DFT results

compound & case & functional & remark & electron affinity [eV] \\
\hline
GeSb2Te4 & sheet, +1.5% biaxial strain in its plane & HSE06@PBE & doubtful & 4.16 \\